Simulation summary

When an ordered monolayer of the thiol C2H6S (R-SH → RS* + ½ H2, R = ethyl) on (111) face of bare copper (3.64 molecules per nm², 1 per cell) is calculated with r²SCAN+rVV10 on rev-vdW-DF2 geometries (remark: not checked against measurements; without the metal adatoms that real thiolates bind), the reaction energy per molecule (from the uncoated surface and the gas, negative if favourable) is -1.42 eV. We ran rev-vdW-DF2 on an ordered monolayer of the alkene C14H12 (Si-H* + R-CH=CH2 → Si-CH2CH2R*, R = biphenyl-4-yl) on Si(100)-(2×1), with one H on each dimer atom (3.38 molecules per nm², 2 per cell) (remark: not checked against measurements) and found that its reaction energy per molecule (from the uncoated surface and the gas, negative if favourable) is -1.94 eV and its reaction energy per area (from the uncoated surface and the gas, negative if favourable) is -6.6 eV/nm². We ran r²SCAN+rVV10 on rev-vdW-DF2 geometries on an ordered monolayer of the phosphonic acid C11H25O4P (R-PO(OH)2 → RPO3H* + ½ H2, R = 11-hydroxyundecyl) on (110) face of bare molybdenum (4.77 molecules per nm², 1 per cell) (remark: not checked against measurements) and found that its reaction energy per molecule (from the uncoated surface and the gas, negative if favourable) is -4.05 eV and its work function of the uncoated surface is 4.76 eV. When an ordered monolayer of the phosphonic acid C8H19O3P (R-PO(OH)2 → RPO3H* + ½ H2, R = octyl) on (111) face of bare gold (3.43 molecules per nm², 1 per cell) is calculated with rev-vdW-DF2 (remark: not checked against measurements; without the herringbone reconstruction), the reaction energy per molecule (from the uncoated surface and the gas, negative if favourable) is -1.00 eV, the reaction energy per area (from the uncoated surface and the gas, negative if favourable) is -3.4 eV/nm² and the work function of the uncoated surface is 5.46 eV. We ran optB88-vdW on rev-vdW-DF2 geometries on an ordered monolayer of the carboxylic acid C5H10O2 (R-COOH → RCOO* + H*, R = butyl, H* on a surface anion) on bare monoclinic HfO2(001) (3.79 molecules per nm², 1 per cell) (remark: not checked against measurements; includes a rearrangement of the surface) and found that its reaction energy per molecule (from the uncoated surface and the gas, negative if favourable) is -2.85 eV. When an ordered monolayer of the amine C10H6F17N (R-NH2 → RNH2*, R = 1H,1H,2H,2H-perfluorodecyl) on adsorbate-free α-Al₂O₃(0001) (2.04 molecules per nm², 2 per cell) is calculated with optB88-vdW on rev-vdW-DF2 geometries (remark: not checked against measurements), the reaction energy per molecule (from the uncoated surface and the gas, negative if favourable) is -3.08 eV. When an ordered monolayer of the phosphonic acid C12H27O3P (R-PO(OH)2 → RPO3H* + ½ H2, R = dodecyl) on (111) face of bare rhodium (4.6 molecules per nm², 2 per cell) is calculated with BEEF-vdW on rev-vdW-DF2 geometries (remark: not checked against measurements), the reaction energy per molecule (from the uncoated surface and the gas, negative if favourable) is -1.70 eV and the work function of the uncoated surface is 5.36 eV. When an ordered monolayer of the silanetriol C11H24O3Si (O-H* + R-Si(OH)3 → O-Si(OH)2R* + H2O, R = undec-10-enyl) on α-cristobalite SiO₂(101) surface with 4.9 single silanol groups per nm² (2.45 molecules per nm², 1 per cell) is calculated with BEEF-vdW on rev-vdW-DF2 geometries (remark: not checked against measurements; the silanes aren't cross-linked), the reaction energy per molecule (from the uncoated surface and the gas, negative if favourable) is -1.42 eV. We ran rev-vdW-DF2 on an ordered monolayer of the thiol C12H23F3S (R-SH → RS* + H*, R = 12,12,12-trifluorododecyl, H* on a surface anion) on bare anatase TiO2(101) (2.58 molecules per nm², 1 per cell) (remark: not checked against measurements; protons moved, so the layer isn't quite the equation's product) and found that its reaction energy per molecule (from the uncoated surface and the gas, negative if favourable) is -1.82 eV and its reaction energy per area (from the uncoated surface and the gas, negative if favourable) is -4.7 eV/nm². When an ordered monolayer of the phosphonic acid C6H6F9O3P (R-PO(OH)2 → RPO3H* + ½ H2, R = 1H,1H,2H,2H-perfluorohexyl) on (110) face of bare tungsten (3.54 molecules per nm², 1 per cell) is calculated with BEEF-vdW on rev-vdW-DF2 geometries (remark: not checked against measurements), the reaction energy per molecule (from the uncoated surface and the gas, negative if favourable) is -2.59 eV and the work function of the uncoated surface is 5.06 eV. When an ordered monolayer of the thiol C6H6S (R-SH → RS* + H*, R = phenyl, H* on a surface anion) on clean monoclinic WO₃(001) (3.69 molecules per nm², 2 per cell) is calculated with BEEF-vdW on rev-vdW-DF2 geometries (remark: not checked against measurements; protons moved, so the layer isn't quite the equation's product), the reaction energy per molecule (from the uncoated surface and the gas, negative if favourable) is -0.61 eV. When an ordered monolayer of the thiol C8H18S (R-SH → RS* + ½ H2, R = octyl) on (0001) face of bare ruthenium (4.54 molecules per nm², 2 per cell) is calculated with rev-vdW-DF2 (remark: not checked against measurements), the reaction energy per molecule (from the uncoated surface and the gas, negative if favourable) is -2.74 eV, the reaction energy per area (from the uncoated surface and the gas, negative if favourable) is -12.4 eV/nm² and the work function of the uncoated surface is 5.34 eV.